orthorhombic MgOsSi (Pnma, No. 62), (001)-oriented surface by PET-MAD, on structures that it relaxed and DFT didn't (remark: on (001), nearest to Os and Si) => barrier to splitting gaseous N2 by a learned potential, which relaxed the structures 0.73 eV, barrier to splitting adsorbed N2 by a learned potential, which relaxed the structures 1.41 eV, transition-state energy for splitting N2 by a learned potential, which relaxed the structures 0.73 eV, energy of N2's fragments side by side by a learned potential, which relaxed the structures -1.50 eV